Computed values

We ran r2SCAN+rVV10 on tetragonal lithium mercury iodide LiHgI<sub>3</sub> (space group I-4) and found that its modulus of rigidity is 6 GPa and its Young's modulus (Y) is 15 GPa. When rhombohedral Ti<sub>2</sub>FeCo<sub>3</sub>GaGe (space group R3m) is calculated with r²SCAN, the modulus of rigidity is 110 GPa and the Young's modulus (Y) is 274 GPa. When BaNdCdPSe2 (space group Cmcm) is calculated with r²SCAN, the modulus of rigidity is 24 GPa and the Young's modulus (Y) is 62 GPa. When RbAgZrTe2S (space group P21/m) is calculated with r²SCAN, the modulus of rigidity is 18 GPa and the Young's modulus (Y) is 45 GPa. When Ni8Al2P (space group I4/mmm) is calculated with r²SCAN, the modulus of rigidity is 87 GPa and the Young's modulus (Y) is 230 GPa. We ran r²SCAN on tetragonal LaCoBe intermetallic (space group P4/nmm) and found that its modulus of rigidity is 13 GPa and its Young's modulus (Y) is 35 GPa. When rhombohedral SrY<sub>2</sub>Al<sub>2</sub>Ge<sub>2</sub>Te<sub>3</sub> (space group R3m) is calculated with r²SCAN, the modulus of rigidity is 17 GPa and the Young's modulus (Y) is 42 GPa. When rhombohedral tin sesquisulfide (space group R-3) is calculated with r2SCAN+rVV10, the modulus of rigidity is 16 GPa and the Young's modulus (Y) is 42 GPa. When triclinic HgAl<sub>2</sub>TeSe<sub>3</sub> (space group P1) is calculated with r2SCAN+rVV10, the modulus of rigidity is 20 GPa and the Young's modulus (Y) is 52 GPa. When trigonal RbTa<sub>8</sub>C<sub>4</sub>Se<sub>8</sub> (space group P3m1) is calculated with r²SCAN, the modulus of rigidity is 26 GPa and the Young's modulus (Y) is 66 GPa. When rhombohedral lutetium(III) telluride (space group R-3m) is calculated with r2SCAN+D4, the modulus of rigidity is 16 GPa and the Young's modulus (Y) is 40 GPa. When Tl4TiS4 (space group P21/c) is calculated with r2SCAN+rVV10, the modulus of rigidity is 10 GPa and the Young's modulus (Y) is 26 GPa. We ran r2SCAN+rVV10 on tetragonal strontium antimonide Sr<sub>2</sub>Sb (space group I4/mmm) and found that its modulus of rigidity is 23 GPa and its Young's modulus (Y) is 55 GPa. When BaReO4 (space group Cmcm) is calculated with r²SCAN, the modulus of rigidity is 58 GPa and the Young's modulus (Y) is 146 GPa. When hexagonal SmIrIn intermetallic (space group P6<sub>3</sub>mc) is calculated with r²SCAN, the modulus of rigidity is 20 GPa and the Young's modulus (Y) is 55 GPa. We ran r²SCAN on SrHf6N4S4 (space group P2/m) and found that its modulus of rigidity is 71 GPa and its Young's modulus (Y) is 179 GPa.